{"formula": "MgZnSe2", "case": "(11-20) film, about 8 Å thick ({110} on the underlying cubic axes), with Te for the outermost Se", "xc": "PBEsol", "ionization potential (IP) [eV]": 5.80}
{"formula": "hexagonal Y2O3", "sg": "P-3m1", "case": "(0001) surface plane, slab thickness = 17.4 Å", "xc": "r²SCAN", "ionization potential (IP) [eV]": 6.57}
{"formula": "CdCl2-type CoCl2", "sg": "R-3m", "case": "sheet, 4 layers", "xc": "rev-vdW-DF2", "ionization potential (IP) [eV]": 6.39}
{"formula": "galena (PbS)", "case": "(001) surface plane, slab thickness = 14.8 Å", "xc": "LAK", "ionization potential (IP) [eV]": 4.48, "measured": "PbS (Fm-3m): ionisation energy = 5 eV (photoemission threshold)"}